First-principles data

Ta4CN (C2/m)
functional: PBEsol
volume per atom: 13 Å^3/atom

Zr-Ta-Pt compound ZrTaPt (P4/nmm)
functional: r²SCAN
DOS near EF (about ±0.2 eV): 0.632 states/eV per atom

Cu2Zn3O5 (R3m), on the lattice of Cd2Zn3O5
functional: HSE06
calculated bandgap energy: 0.0 eV

Ti-Nb-Al compound TiNbAl4 (Amm2)
functional: r²SCAN
intrinsic resistivity at 300 K: 16 uOhm cm